| crystal | system | method | remark | result |
|---|---|---|---|---|
| 6-atom Mg cluster on the β-Si$_3$N$_4$(10$\bar{1}$0) surface terminated by 4.5 NH$_2$ and 4.5 NH per nm² | lowest total energy among the structures sampled, no cluster-surface reaction | PBEsol | the same calculation in r2SCAN+rVV10 missed its lab check | island binding energy per atom with respect to well-separated adatoms (> 0 if bound) 0.57 eV; reaction energy for cluster(N) → cluster(N−1) + isolated adatom, all adsorbed 0.59 eV; formation energy per atom relative to the bulk metal 0.89 eV; per-atom atomization energy of the supported cluster, to free atoms and the bare surface 0.82 eV; reaction energy for dissociation into adsorbed fragments of 4 and 2 atoms 0.92 eV; reaction energy for dissociation into adsorbed fragments of 3 and 3 atoms 1.13 eV |
| a 3-atom Ir cluster on Si(100)-(2×1), with one Cl on each dimer atom | lowest form found, including any reaction with the surface | r2SCAN+rVV10 | this method missed its lab check; an atom lies within the surface; may include a change of the surface itself; the lowest form lies wholly beneath the top layer; it reacts with the surface, and a lower structure may well be missing | island binding energy per atom with respect to well-separated adatoms (> 0 if bound) 0.88 eV |